RuFeBi2O6 (space group R3) by PET-OMat-S (machine-learned potential) -> bulk modulus B0 104 GPa